Q: What does r²SCAN give for an O atom (bonded to 1 In, 2 Ga and 1 Zn; 3.75 Å from the defect) at an O vacancy holding one H (charge -1; as H on metal; the missing O was bonded to 2 In and 1 Zn; nearest metals In at 2.0 Å, In at 2.1 Å, Zn at 2.7 Å, Zn at 3.5 Å and In at 3.6 Å) in low-density a-InGaZnO4 model with ρ = 5.53 g·cm⁻³ (remark: not checked against measurements; a learned potential made the glass; it may ionize in a larger cell; metals trap two of the electrons, and in HSE06 such forms are almost never as stable as charge +1; without the cell's charged background, about 0.2 eV higher per unit of positive charge; with the core hole its sign may differ)?
A: The initial-state O 1s binding-energy shift (relative to its element's mean in the defect-free film) is 0.07 eV and the initial-state O 1s binding-energy shift (relative to the same atom without the defect) is 0.13 eV.